## Pt6Cu5 (P1), Mn substituting for Cu (site 4 of 5), 1 in 15
DFT (PBEsol) results
electronic DOS in a window of about ±0.4 eV centered on the Fermi energy: 0.726 states/eV per atom
near-EF spin polarization: 3.36 %
total spin moment ms of the cell: 4.41 μ_B
largest local magnetic moment (spin contribution): 3.685 μ_B

## (110)-oriented tetragonal TiVZn4 surface (P4/mmm, tetragonal), 3.8 Å film
WC results
remark: doubtful: it includes the strain energy of another functional's geometry
surface energy γ: 2.04 J/m2

## Ru5Rh7 (P2/m), neutral He interstitial, 24-atom cell, Ru-rich
hybrid DFT (HSE06) results
remark: doubtful: it includes the strain energy of another functional's geometry
E_form: 5.12 eV

## (11-20)-oriented rhombohedral LaTlSSe surface (R3m, rhombohedral), 4.3 Å film
N12-SX results
ionization potential (IP): 5.23 eV

## monoclinic InGa3P2Sb2 (C2, monoclinic)
PET-OMAD-S (machine-learned potential) results
Voigt–Reuss–Hill shear modulus: 31.52 GPa
isotropic Young's modulus in the Voigt–Reuss–Hill (VRH) scheme: 80.31 GPa
Poisson's ratio (Voigt–Reuss–Hill average): 0.274
theoretical Vickers hardness (Hv, empirical model): 4.759 GPa
polycrystalline longitudinal sound velocity: 4.415 km/s
transverse sound velocity vt of the polycrystalline aggregate: 2.463 km/s

## (110)-oriented monoclinic Cr5Mn surface (C2/m, monoclinic), 10.6 Å film
GAM results
electronic DOS in a window of about ±0.2 eV centered on the Fermi energy: 1.127 states/eV per atom

## orthorhombic TaMnNi5Rh (Pmmm, orthorhombic)
MACE-MPA-0 (machine-learned potential) results
bulk elastic modulus: 216 GPa

## tetragonal Rb2ZrBrCl5 (I4mm, tetragonal)
DFT-LDA results
hole effective mass (harmonic mean over directions): 0.967 m₀